| crystal | case | theory | isotropic hyperfine parameter a for ¹¹B [MHz] | ¹¹B anisotropic hyperfine constant b (A∥ = a + 2b) [MHz] | e²qQ/h for ¹¹B [MHz] | N↑ − N↓ in the atom's Voronoi cell [electrons] |
|---|---|---|---|---|---|---|
| h-BN | O–C complex (O$_{\mathrm{N}}$–C$_{\mathrm{N}}$), at the measured lattice, charge +1, spin 1/2, about Cs symmetry, nucleus: B with 1 N at 1.40 Å, 1 C at 1.49 Å and 1 O at 1.49 Å, 1.49 Å from the atom with the most spin | DD-PBE0 on HSE06 geometries | -21.3 | -3.03 | -3.98 | 0.060 |